formula, space group, theory, result
Ti4AlN2S, P-6m2, PBEsol, density of states within about 0.2 eV of the Fermi level 0.486 states/eV per atom; shear modulus (Hill average) 121.7 GPa; Young's modulus (Hill average) 296.5 GPa; elastic constant C11 312.6 GPa; elastic constant C12 92.26 GPa; elastic constant C13 110.4 GPa
LaTiZnGe2, I-4m2, r2SCAN, density of states within about 0.2 eV of the Fermi level 0.400 states/eV per atom; spin polarisation near the Fermi level 40.33 %; largest spin moment on one atom 0.454 μB; Drude plasma energy (mean over directions) 2.249 eV; Drude plasma energy (in the basal plane) 2.241 eV; Drude plasma energy (along c) 2.266 eV
PdAg, C2/m, PBEsol, density of states within about 0.2 eV of the Fermi level 0.578 states/eV per atom; mean Fermi velocity 4.343 10⁵ m/s
Mg2NiN2, C2/m, TASK, density of states within about 0.2 eV of the Fermi level 0.124 states/eV per atom